Simulation summary

Crystal & Symmetry & Case & Theory & Mean nearest-neighbor separation [Å] & Slab thickness d between the centres of the outermost atoms [Å] & Minimum nearest-neighbour distance [Å] \\
\hline
ZrTaW$_{2}$C$_{4}$ & P2$_{1}$/m, #11 & (100) slab, t$_{film}$ = 11.9 Å & DFT (r2SCAN) & 2.096 & 10.89 & 1.931 \\